Calculated properties

IrPtNi3Al5 (space group P4mm, No. 99), (110) face, d_slab = 8.2 Å by HSE (remark: doubtful: it includes the strain energy of another functional's geometry) → γ_surf 1.69 J/m^2
half-Heusler NbCoGe, (110) face, d_slab = 14.0 Å by GGA-PBEsol → γ_surf 2.73 J/m^2
AuCu (space group Pm-3m, No. 221), (110) face, d_slab = 6.5 Å by MACE-MPA-0 (machine-learned potential) → γ_surf 0.91 J/m^2
Zr2Sn (space group I4/mcm), (101) surface, 6.6 Å film by r²SCAN → γ_surf 1.59 J/m^2
Nb2CuSi2 (space group Immm, No. 71), (100) face, d_slab = 3.7 Å by r²SCAN+SOC → γ_surf 2.42 J/m^2
ordered Zr0.5Ti1.5Ge (space group I4mm, No. 107), (100) face, d_slab = 5.6 Å by r²SCAN+SOC (remark: doubtful: it includes the strain energy of another functional's geometry) → γ_surf 2.12 J/m^2
Nb2Ni (space group I4/mcm, No. 140), (101) face, d_slab = 11.4 Å by vdW-DF3-opt1 (remark: doubtful: it includes the strain energy of another functional's geometry) → γ_surf 2.75 J/m^2
Ta3Mo5 (space group I4mm), (100) surface, 9.0 Å film by GGA-PBEsol → γ_surf 3.03 J/m^2
WCoPt (space group Imm2), (010) surface, 9.2 Å film by DFT-LDA (remark: doubtful: it includes the strain energy of another functional's geometry) → γ_surf 3.74 J/m^2
ZrO2 (space group C2/m, No. 12), (010) face, d_slab = 16.3 Å by HSE → γ_surf 1.38 J/m^2; vs experiment: ZrO2 (phase not stated): mean surface energy = 0.6 J/m²
Ta2NiAl3 (space group P63/mmc, No. 194), (10-10) face, d_slab = 13.2 Å by PET-OMat-S (machine-learned potential) → γ_surf 2.06 J/m^2
Hf2Zn2Ga (space group Cmmm, No. 65), (110) face, d_slab = 4.0 Å by PET-MAD-S 1.6 (machine-learned potential) → γ_surf 1.81 J/m^2
AlB2PAs2 (space group Imm2, No. 44), (100) face, d_slab = 3.5 Å by r²SCAN → γ_surf 0.81 J/m^2
YZrGe (space group P4/nmm, No. 129), (100) face, d_slab = 12.4 Å by GGA-PBEsol → γ_surf 1.63 J/m^2
InNbO4 (space group C2/m), (001) surface, 13.3 Å film by MACE-MPA-0 (machine-learned potential) → γ_surf 0.77 J/m^2
Rb2OsO4 (space group I-42m), (101) surface, 10.2 Å film by GGA-PBEsol → γ_surf 0.11 J/m^2